structurally rearranged fluorine-bearing amorphous SiO₂ that has adsorbed 4.1 HF molecules per square nanometer, 1.45 nm² surface cell
functional: r2SCAN+rVV10
remark: a rebuilt layer, which a real surface needn't reach; one patch of a glass that a learned potential made
mean Bader charge before the modification, lifted surface Si bonded to 1 F of the added atoms: 3.37 e
post-modification mean Bader charge, lifted surface Si bonded to 1 added F: 3.37 e
avg. Si–O backbond length, pre-modification (only bonds left intact, raised surface Si with 1 added F attached): 1.605 angstrom
mean bond length after surface treatment for the retained back bonds to oxygen of a lifted surface silicon atom binding 1 added F: 1.613 angstrom

clean (110) surface of rutile-phase GeO₂ following HF adsorption to a coverage of 0.9 molecules/nm², 1.07 nm² surface cell
functional: r2SCAN+rVV10
remark: sensitive to the slab's thickness
initial mean Bader charge of surface O later bonded to 1 added H: -1.23 e
avg. Bader partial charge, surface O carrying 1 added H, after modification: -1.25 e
mean O–Ge back-bond length before modification, for back bonds that stay intact, surface O bonded to 1 of the added H: 1.787 angstrom
average length of the unbroken O–Ge back bonds after surface modification, for surface O atoms with 1 added H attached: 1.935 angstrom